r2SCAN meta-GGA predicts that SrNiC$_2$ (Amm2, No. 38) has a calculated direct band gap of 0.48 eV.
HSE06 hybrid DFT predicts that calcium copper oxychloride (I4/mmm, No. 139) has a calculated direct band gap of 3.73 eV and a D$_{calc}$ of 3.52 g/cm^3.